First-principles data

crystal  symmetry  system  functional  work function φ [eV]  measured
V5Ge3C  P63/mcm, No. 193  (10-10) facet  r2SCAN  4.78  -
Ca2Au6Si  Fm-3m, No. 225  (111) facet  r2SCAN  3.77  -
NiAuGa4  P4/mmm, No. 123  (102) facet, treated as non-magnetic  r2SCAN  4.36  -
Cu8As  I4/mmm  (301) surface  r2SCAN  4.83  -
MnCo5Al4  P4/mmm, No. 123  (105) facet  r2SCAN  4.60  -
Sc3IrAl3Si2  P-62m  (10-10) surface  PBEsol  3.47  -
BaGaGe  P63/mmc, No. 194  (11-28) facet  r2SCAN  3.10  -
AlB2-type USi2  -  (20-21) facet  r2SCAN  3.98  USi2 (phase not stated): work function 3 eV (thermionic emission)
Ta8W  I4/mmm, No. 139  (301) facet  r2SCAN+rVV10  4.94  -
Ca2Cd5  Ibam, No. 72  (101) facet  r2SCAN  3.56  -
Ti3SnN  Cmcm, No. 63  (130) facet  r2SCAN  3.98  -
Zr5AlPb2  I4/mcm, No. 140  (101) facet  r2SCAN  3.69  -